1. gaseous TeCl(NHtBu), name: (tert-butylamido)chlorotellurium: binary-encounter-Bethe (BEB) theory on Hartree-Fock orbitals with an ωB97M-V threshold (remark: not checked against measurements) electron-impact total ionization cross section (TICS) at 70 eV 20.4 Å², electron-impact total ionization cross section (TICS) at 100 eV 19.6 Å², electron-impact total ionization cross section (TICS) at 200 eV 15.2 Å², electron-impact total ionization cross section (TICS) at 500 eV 8.79 Å², electron-impact total ionization cross section (TICS) at 1000 eV 5.29 Å²
2. gaseous P(NH2)(OtBu)2, name: aminobis(tert-butoxy)phosphine: ωB97M-V//ωB97X-D3(BJ) positive-ion energy change on relaxing from the neutral's geometry -1.01 eV
3. ditantalum nitride [No. 162], osmium hopping between interstitial positions: optB86b-vdW on r²SCAN geometries (remark: not checked against measurements) migration barrier within the (001) plane 2.07 eV, migration energy for three-dimensional diffusion 2.89 eV, solution energy at the highest saddle point, relative to bulk Os 8.19 eV
4. gaseous Ni(CO), name: carbonylnickel: binary-encounter-Bethe (BEB) theory on G0W0 levels//ωB97X-D3(BJ) (remark: not checked against measurements) maximum total electron ionization cross section σ_max 8.50 Å², electron energy at the ionization cross section maximum 104 eV
5. lone Nb ad-atom directly on InP(110), with no layer in between: r²SCAN+rVV10 (remark: this method missed its lab check on metal adatoms; the adatom is only metastable, as it can enter the surface; the adatom is metastable, as it's lower once it enters or rearranges the surface; it lies within the top layers, so is no ordinary adatom) atomic adsorption energy with respect to the isolated atom (negative means binding) -3.732 eV
6. hydrogen-terminated Si(001)-2×1 surface, in-plane strain −1.5% (positive = tensile), reaction H* + H* → H2(g) (recombinative desorption; both atoms leave one Si atom) with both atoms from the first of two neighbouring top atoms that aren't dimerised (SiH-H and SiH-H), 2.29 nm² cell: ωB97M-V//r²SCAN+rVV10 (remark: not checked against measurements; includes a rearrangement after desorption) desorption energy of the volatile product -0.20 eV
7. H-elimination step cyclo[CH2CH2CH2CHCH]* → cyclo[CH2CH2CHCHCH]* + H* on an Pt(111) slab: r²SCAN+rVV10//rev-vdW-DF2 (remark: the same calculation in rev-vdW-DF2 missed its lab check) transition-state energy relative to the adsorbed reactant 0.70 eV, Ea,app (from the gas-phase reactant) -1.33 eV
8. niobium nitride [No. 187], V_N–C complex, C next to 6 Nb and 2 N, including the vacancy's formation, C taken from CH4 with release of H2, removed N referred to the pure element: RPBE on rescaled r²SCAN geometries (remark: not checked against measurements) E_sol (no ZPE) 2.59 eV, solution energy E_sol with r²SCAN ZPE 2.05 eV
9. bare In0.5Ga0.5As(110), C atom (bonded to 2 H, C and S) of intact adsorbed EtSH, coverage 0.69 per nm²: HSE06 ΔSCF on r²SCAN+rVV10 geometries (remark: not checked against measurements; the alloy is an ordered stand-in) C 1s binding energy shift referenced to C bonded to 2 H, C and S in gaseous ethanethiol -0.98 eV
10. the sublimation Ba2(C9H19N4)4(s) → Ba2(C9H19N4)4(g) (C9H19N4 has SMILES CC(=CC(C)=NN(C)C)[N-]N(C)C), molecular crystal, space group P-1, 1 formula unit per primitive cell: PBE0-D4//rev-vdW-DF2 (remark: the same calculation in rev-vdW-DF2 missed its lab check on differences between like compounds) E_sub (no ZPE or thermal corrections) 185.0 kJ/mol, molar enthalpy of sublimation at T = 298 K 181.6 kJ/mol, D4 dispersion correction to the static sublimation energy 217.3 kJ/mol
11. monoclinic zirconia, Cl_O-C_O associate, charge -2, spin 1/2, on the O site with 4 Zr at a mean 2.21 Å and the O site with 3 Zr at a mean 2.09 Å, about C1 symmetry, nucleus: Cl with 3 Zr at 2.41 to 2.64 Å, 2 O at 2.63 to 2.69 Å and 1 C at 2.72 Å, part of the defect, 2.41 Å from the atom with the most spin: DD-PBE0 on HSE06 geometries ³⁵Cl nuclear quadrupole coupling constant e²qQ/h 11.5 MHz, spin-up minus spin-down electron count in the atom's Voronoi cell 0.015 electrons
12. reaction of SiF3(SiH3) with NH2OH in water to give SiF3(ONH2) and SiH4, undissociated molecules at 1 mol/L in pure water, no explicit solvent: ωB97M-V/C-PCM//B3LYP-D4 (remark: checked against only a few measurements) free energy of reaction ΔGr (T = 25 °C) -103.9 kJ/mol